1. O-vacancy defect near the interface of an amorphous Al₂O₃ film on amorphous InGaZn₄O₇, 0.1 Å into the amorphous Al2O3 from interface 1: HISS (remark: one site in one model; one charge is only metastable; a nearby site is lower; a lower state of another sort isn't counted; a lower structure may be missing; the same calculation in HSE06 missed its lab check) Fermi level above the amorphous InGaZn₄O₇ VBM at which charge states +2 and +1 have equal formation energy 3.78 eV
2. methylated amorphous SiO2 (a model of SiOCH), with 2.8 Si-CH3 and 1.4 OH per nm², reaction O-H* + SiMe2(NMe2)2 → O-SiMe2(NMe2)* + HNMe2 (SiMe2(NMe2)2 = bis(dimethylamino)dimethylsilane), 1.45 nm² cell, gas at 10 Pa: transition-state theory on r2SCAN+rVV10 (remark: this method missed its lab check on sticking probabilities; one patch of a glass that a learned potential made; the slab may have a lower form) Arrhenius activation energy of the reaction from the adsorbed state at 250 °C 0.64 eV, log10 of the pre-exponential factor for the reaction from the adsorbed state in s⁻¹ at 250 °C 11.1, log10 of the first-order rate constant for reaction of the adsorbed species, in s⁻¹, at 250 °C 4.9, log10 of the rate constant of the reverse reaction in s⁻¹ at 250 °C -0.5, log10 of the reaction probability per impingement at T = 250 °C -5.4
3. gas-phase reaction Ru(CH2CHCHCH2)(PhEt) → Ru(PhEt) + CH2CHCHCH2, PhEt: ethylbenzene: CCSD(T)//PBE0-D3(BJ) (remark: not checked against measurements) molar reaction enthalpy at 298 K 376.1 kJ mol⁻¹
4. m-HfO₂ (P21/c) with Zr on 75% of cation sites, arranged so the dopants fill neighbouring cation planes in turn, the planes normal to the polar phase's b axis, stress-free, Zr24Hf8O64 cell: DFT (r2SCAN) orientationally averaged static dielectric constant, clamped cell 19.5, lowest principal clamped static permittivity ε^S 16.0, intermediate principal component of the static permittivity tensor (clamped) 20.3, maximum principal value of the clamped static dielectric tensor (constant strain) 22.1
5. the reaction CH3C(CH3)N* → CH3C(CH2)N* + H* on Si-terminated Mo3Si(110): rev-vdW-DF2 (remark: not checked against measurements) reaction energy for separately adsorbed reactants and products 0.15 eV
6. the aqueous cleavage of the Si-O bond of Si(CH3)-O at a corner of the cage Si4O6, whose other corners bear H (a cluster model of a low-k organosilicate) by water, 3 further explicit waters, in pure water, direct path with no adduct: r2SCAN-D4/SMD//B3LYP-D4 (remark: this method missed its lab check) Δ‡G at 25 °C (greatest increase from the reactants or any preceding local minimum) 70.0 kJ mol⁻¹, log10(k_Eyring/s⁻¹) per bond at 25 °C in pure water 0.5
7. unimolecular decomposition of InCl(PH₃)(g) to In(PH₃)(g) and Cl(g): r2SCAN-D4//ωB97X-D3(BJ) (remark: not checked against measurements) bond strength (BDE, 0 K) 4.44 eV
8. Co at the Ir/TiN coincidence phase boundary with (111) planes facing each other and Ti-terminated TiN, one solute atom per 1.02 nm², matched at 16:13 surface cells, rotated by 13.9°, TiN strained by 0.8% and 0.8%: RPBE (remark: not checked against measurements; an idealized interface, with no sites tried inside the TiN) segregation energy at the preferred site with respect to the substitutional position in bulk Ir (negative = exothermic) -0.13 eV